YInAl$_2$N$_4$ [I$\bar{4}$], +4.5% equibiaxial strain in (001) by B3PW91 → volume 13.2 A^3/atom
CsCuCdSe$_2$ [Cmme] by GGA-PBEsol → volume 28.5 A^3/atom
Ge$_3$S$_3$SeTe$_2$ [P31m] by vdW-DF3-opt1 → volume 22.4 A^3/atom
Ba$_2$CaS$_3$ [P$\bar{3}$m1] by N12 → volume 28.5 A^3/atom
CaPdO$_3$ [Cmcm] by r²SCAN → volume 11.3 A^3/atom
AuSiAs [R3m] by PET-OMAD-S (machine-learned potential) → volume 22.2 A^3/atom
Mo$_2$TiC$_3$ [I4/mmm] by GGA-PBEsol → volume 10.0 A^3/atom
TaTiN$_2$ [Cmc2$_1$] by AM05 → volume 10.1 A^3/atom